Simulation summary

Calculations on a (001) slab of Ta-Os compound Ta3Os (P4/mmm) with PBEsol yield a work function Φ of 3.72 eV.
With HSEsol, we obtain for ordered Cd0.5Zn0.5P2 (C2) an electronic contribution to the dielectric constant of 8.24, a min ω_opt(Γ) of 88 1/cm and an ω_max(Γ) with LO–TO splitting of 497 1/cm.
With r2SCAN+rVV10, we obtain for the (20-21) surface of Re2Os (P63/mmc) a work function Φ of 5.06 eV.
With r2SCAN+U, we obtain for Hf3V4O16 (P-4m2) (no spin) an E_f of -2.88 eV atom⁻¹.
With r²SCAN, we obtain for YGa(BO3)2 (R-3) a mass per unit volume of 4.53 g cm⁻³, a formation energy with respect to competing phases of 11 meV per atom and a crystal binding energy relative to isolated atoms of 6.49 eV atom⁻¹.
With r2SCANh, we obtain for magnesium cadmium vanadium oxide (Mg2CdV2O8) (P2_1/c) an E_f of -2.52 eV atom⁻¹.
With r²SCAN, we obtain for a Ti3B2N2(10-17) slab (R-3m) a surface energy γ of 1.94 J/m².
With r2SCAN+rVV10, we obtain for copper manganese aluminum telluride (Cu4Mn13Al11Te32) (P-4) (remark: the magnetic order is undecided) a largest site-resolved magnetic moment of 4.36 μB, a saturation magnetization of 0.03 T, an absolute spin polarisation at the Fermi level of 54 % and an energy by which FM order is favored over the best competing order of -66 meV per magnetic atom.
Calculations on yttrium platinum silicide (YPtSi3) (I4mm) (spin-orbit: if heavy) with Eliashberg theory (on r2SCAN's linear response, with PBEsol's spin-orbit correction) yield a clean-limit coherence length (r2SCAN, with any SOC correction) of 95 nm, a r2SCAN pairing gap variation over the Fermi surface, with spin-orbit correction if any of 56 % and a λep⟨(ħω)²⟩ in r²SCAN, including any correction for spin–orbit coupling of 374 meV².
With r²SCAN, we obtain for Nb5SiAs2 (I4/mcm) an atomic volume of 16.3 Å³ per atom.
With r²SCAN, we obtain for WMn2 (P63/mmc) an atomic volume of 13.2 Å³ per atom.
Calculations on Cs4HgGa12Sb6P4 (I-43m) with r²SCAN yield an incompressibility of 52 GPa.
Calculations on yttrium nickel indium antimonide (Y3Ni3InSb2) (Imm2) with r²SCAN yield a G of 43 GPa and a Young's modulus of 112 GPa.
With r2SCAN+U, we obtain for thallium cobalt manganese oxide (Tl2CoMnO6) (P2_1/c) an E_f of -1.25 eV atom⁻¹.
Calculations on a BeWO(PO4)2(110) slab (P2/c) with r²SCAN yield a surface energy γ of 0.50 J/m².
Calculations on a CaLa2Si2S2(01-12) slab (R-3m) with r²SCAN yield a work function Φ of 2.66 eV.
With r²SCAN, we obtain for the Mn-Ag compound MnAg3 (P4/mmm) a mass per unit volume of 9.30 g cm⁻³, a formation energy with respect to competing phases of 38 meV per atom, a crystal binding energy relative to isolated atoms of 2.93 eV atom⁻¹ and a density of states at the Fermi energy of 0.30 per eV per atom.
Calculations on LuSc3Mo4C8 (R-3m) with r²SCAN yield an E_f of -0.41 eV atom⁻¹.
Calculations on La4O5Te (I-4m2) with r²SCAN yield an E_f of -3.44 eV atom⁻¹.
Calculations on Hg13Cd2As8Cl12 (P2_1/c) with r2SCAN+rVV10 yield a mass per unit volume of 7.08 g cm⁻³, a formation energy with respect to competing phases of -29 meV per atom and a crystal binding energy relative to isolated atoms of 2.13 eV atom⁻¹.
Calculations on tantalum oxide (TaO2) (I4_1/amd) with r2SCAN, from the Fermi surface yield a mean plasma frequency of 5.32 eV.
Calculations on TiVC2 (Pmmn) with r²SCAN yield a magnetization M of 0.00 μB per atom.
With r2SCAN+rVV10, we obtain for sodium indium telluride (NaInTe2) (I4/mcm) a total (electronic + ionic) dielectric constant of 19.0.
With r²SCAN, we obtain for the Li-Cu-Zn compound Li3Cu2Zn4 (P-3m1) an incompressibility of 73 GPa.